First-principles data

We ran MGGAC on the (111) surface of Cs2UBr6 in Fm-3m (19.1 Å film) and found that its ionization energy is 6.02 eV.

We ran HSE06+D3(BJ) on an arsenic substitutional on sulfur (site 6 of 8) in Ta2WVS8 in P3m1 (1 in 24) (remark: doubtful: the cells may be in different spin or electronic states, so their differences needn't come from the stated change) and found that its density of states within about 0.4 eV of the Fermi level is 0.293 states/eV per atom, its spin polarisation near the Fermi level is -5.15 % and its net spin moment of the cell is 5.841 μB.